{"compound": "InBP2", "space_group": "R3m", "method": "r²SCAN+rVV10", "DOS within ~0.2 eV of E_F [states/eV per atom]": 0.051}
{"compound": "Hf3TiS5Se3", "space_group": "P3m1", "method": "HSEsol", "theoretical largest gap near E_F [eV]": 0.724, "theoretical occupied-unoccupied gap [eV]": 0.724}
{"compound": "CaFI", "space_group": "P63/mmc", "system": "(11-20) surface, 11.0 Å film", "method": "PBE", "mean nearest-neighbour distance [Å]": 2.474, "extent of the slab's atomic coordinates along the surface normal [Å]": 8.998, "minimum nearest-neighbour distance [Å]": 2.150}
{"compound": "rock-salt PbTe", "space_group": "Fm-3m", "method": "r2SCAN", "theoretical band-gap energy [eV]": 1.12, "lab value": "band gap 0.31 eV (direct)"}
{"compound": "Cs2NbSbO6", "space_group": "Fm-3m", "method": "PBEsol", "static dielectric constant ε_0": 43.7}
{"compound": "CdTeMoO6", "space_group": "P-42_1m", "system": "freestanding sheet, 1 layer", "method": "LDA", "reciprocal of the direction-averaged inverse hole effective mass [m0]": 2.283}
{"compound": "CdHg3I2Br6", "space_group": "Pmm2", "method": "LDA", "atomic volume [Å^3/atom]": 32.5}
{"compound": "HfSi", "system": "film with its surfaces parallel to the (100) planes, about 14 Å thick, with Sc for the outermost Hf", "method": "PBEsol", "vacuum work function [eV]": 2.33}